Calculated properties

harmonic transition-state theory on r²SCAN+rVV10//rev-vdW-DF2 run on reaction Ir(C2H4)2(Cp)* → Ir(cyclo[CCHCHCHCH])(C2H4)2* + H* on Ir(211) precovered with 1.6 (Cp) per nm², cell cross-section 1.82 nm^2 (remark: the same calculation in rev-vdW-DF2 missed its lab check on clean surfaces' barriers; may be too fast, as any rise to the separated fragments isn't counted) finished: common logarithm of the reaction probability per surface collision from the gas phase at 300 °C, layer blocking not included = 0.0